At the HSE06 level, KTlNiF6 (P-31c) shows a maximum absolute site-projected moment within Ni spheres of 1.76 μB. At the HSE06 level, TlCu(SeO4)(OH) (P21/m) shows a maximum absolute site-projected moment within Cu spheres of 0.77 μB. According to HSE06, AgBi2F8 (C2/m) has a maximum absolute site-projected moment within Ag spheres of 0.62 μB and a maximum absolute site-projected moment within F spheres of 0.10 μB. At the HSE06 level, K3AgMnCl6 (R-3c) shows a maximum absolute site-projected moment within Mn spheres of 4.50 μB. According to HSE06, Sr3PtO6 (R-3) has a maximum absolute site-projected moment within Pt spheres of 0.72 μB and a maximum absolute site-projected moment within O spheres of 0.16 μB. At the HSE06 level, Cu2(NO3)4·5H2O (C2/c) shows a maximum absolute site-projected moment within Cu spheres of 0.78 μB. According to HSE06, Cr3BO6 (Pnma) has a maximum absolute site-projected moment within Cr spheres of 2.37 μB. At the HSE06 level, LiGd2MoO6 (C2/m) shows a maximum absolute site-projected moment within Gd spheres of 6.87 μB and a maximum absolute site-projected moment within Mo spheres of 0.49 μB. According to HSE06, allochalcoselite (PbCu6O2(SeO3)2Cl5) has a maximum absolute site-projected moment within Cu spheres of 0.74 μB, a maximum absolute site-projected moment within O spheres of 0.20 μB and a maximum absolute site-projected moment within Cl spheres of 0.11 μB. At the HSE06 level, MgMn2Br6 (C2/m) shows a maximum absolute site-projected moment within Mn spheres of 4.57 μB. At the HSE06 level, MnAuI6 (C2/m) shows a maximum absolute site-projected moment within Mn spheres of 4.34 μB and a maximum absolute site-projected moment within I spheres of 0.13 μB. At the HSE06 level, V2OF5 (C2) shows a maximum absolute site-projected moment within V spheres of 1.47 μB and a maximum absolute site-projected moment within O spheres of 0.17 μB. According to HSE06, Ag4MgPd3O8 (C2/m) has a maximum absolute site-projected moment within Pd spheres of 0.57 μB. At the HSE06 level, FrBa2Cr2F11 (I4/mmm) shows a maximum absolute site-projected moment within Cr spheres of 2.41 μB. At the HSE06 level, MgMn5Ti(PO4)6 (P1) shows a maximum absolute site-projected moment within Mn spheres of 4.25 μB. At the HSE06 level, Ra2AgF8 (Immm) shows a maximum absolute site-projected moment within F spheres of 0.48 μB.